When gaseous AsI3 is calculated with PBE0-D3(BJ), the As-I bond distance, center to ligand is 2.552 Å, the IAO partial charge of the central As atom is 0.32 e and the Q_Bader of the central As is 0.61 e.